Simulation summary

compound; case; method; remark; result
reaction IrCp(CO)2* → Ir(CO)2* + (Cp)* on Ir(111) precovered with 5.6 NH per nm²; 1.61 nm² cell; optB88-vdW//rev-vdW-DF2; "the same calculation in rev-vdW-DF2 missed its lab check on clean surfaces' barriers; the layer rearranges into a lower form than its reference; the layer has a lower arrangement that the search missed; the barrier may be too high, as the path starts above the reactants' lowest state; counts from the reactant's rearranged layer; the top may be too high, as its layer is in a higher form than the reactant's; the search may have missed a lower arrangement of the layer; no saddle was found on the path"; top of the proposed energy profile, referenced to the adsorbed reactant 2.53 eV
the aqueous cleavage of the In-P bond of In(OH)2(H2O)-PH2 (a cluster model of InP) by HF; 2 further explicit waters, etchant at 1 mol/L, a path on which the metal first binds the new group; DLPNO-CCSD(T)/CBS//B3LYP-D4 plus ωB97M-V/SMD solvation; "this method missed its lab check; the change with temperature is unreliable; the metal has fewer neighbors than in many solids, so may react far more easily than its film; the metal may hold too few waters; ωB97M-V's barriers on metals are below measured ones"; log10 of the Eyring rate constant per bond (s⁻¹) at 80 °C and 1 M etchant -1.8
Si (silicon); tellurium–fluorine complex (Te_Si–Fᵢ), charge 0, spin 1/2, about C3v symmetry, nucleus: Si with 4 Si at 2.35 to 2.36 Å, 5.78 Å from the atom with the most spin, mean of 3 alike; r2SCAN on HSE06 geometries; "the cell is far too small for this state; sensitive to the k-mesh; rough, as it's sensitive to the k-mesh; the isotropic part lacks core polarization"; "Fermi-contact hyperfine coupling a for silicon-29 -23.0 MHz; b(²⁹Si) (A∥ = a + 2b) -0.35 MHz"
reaction Sc(Me-amd)3* + H* → Sc(Me-amd)2* + HMe-amd* on Sc/Si-terminated ScSi(010) (axes c < a < b); HMe-amd: N,N'-dimethylacetamidine, Me-amd: N,N'-dimethylacetamidinate; harmonic transition-state theory on RPBE//rev-vdW-DF2; "the saddle is only one stage's, and another may be higher; DFT didn't follow the whole path"; "log10 of the forward rate constant in site⁻¹ s⁻¹ at 200 °C and unit coverages -4.1; log10 of the forward rate constant in site⁻¹ s⁻¹ at 300 °C and unit coverages -1.1; log10 of the forward rate constant in site⁻¹ s⁻¹ at 400 °C and unit coverages 1.0; log10 of the reverse reaction rate per site in s⁻¹ at unit coverages and 300 °C 1.9"
monoclinic zirconia; aluminum–fluorine complex (Al_Zr–Fᵢ), charge -1, spin 1/2, about C1 symmetry, nucleus: F with 3 Zr at 2.15 to 2.64 Å and 3 O at 2.40 to 2.44 Å, part of the defect, 2.4 Å from the atom with the most spin; r2SCAN on HSE06 geometries; "this charge is never the stable one; in a test radical the isotropic part was over 25% off the all-electron value"; "isotropic ¹⁹F hyperfine coupling constant -6.87 MHz; ¹⁹F axial hyperfine parameter (A∥ − a_iso)/2 -3.01 MHz"
adsorbed SiH₃N(C(CH₃)(NCH(CH₃)₂))(CH(CH₃)₂) on CoSi₂(110) (Co/Si termination); -; rev-vdW-DF2; "this method missed its lab check; a lower, chelated state may have been missed; some starts fell apart, so it may be short-lived"; adsorption energy (negative values indicate binding) -0.78 eV
amorphous-phase TiSi₂O₆; one H2O molecule, at one cell's lowest site, centred 2.14 Å from the nearest atom of the undisturbed glass, closest contact O to Ti 2.24 Å; r2SCAN+rVV10; "not checked against measurements; a learned potential made the glass; bonds of the glass change"; "solution energy (relative to the free gas, negative if bound) -0.91 eV; ZPE correction to E_sol 0.10 eV"
Al(C₂H₅)₃ adsorbate on the RhAl(110) slab with mixed Al–Rh termination and a pre-existing adlayer of 3.0 CH₂CHCH₂ units per nm²; 1.01 nm² cell; rev-vdW-DF2; "this method missed its lab check on clean surfaces; it may split as it lands"; "adsorption energy (negative values indicate binding) -1.03 eV; E_ads − E_ads(clean surface), positive if weaker 0.71 eV"